DFT results

dielectric-dependent PBE0 predicts that GaN covered by Nd0.9Al0.1O1.5 (remark: a learned potential made the glass; 4f levels left out) has a theoretical energy gap of the insulator of 5.237 eV.